Simulation summary

r²SCAN gives TiRuOsGe [F4̄3m, no. 216] a magnetic moment of 0.00 μB/atom.